At the HSE level, a silicon–vacancy defect pair (SiIn–VIn) in indium monophosphide (charge state -1, total spin 1/2, approximate point group C1) shows a total spin population on the In atoms of 0.04 electrons, a total spin population on the P atoms of 0.96 electrons and a total spin population on the Si atoms of 0.00 electrons.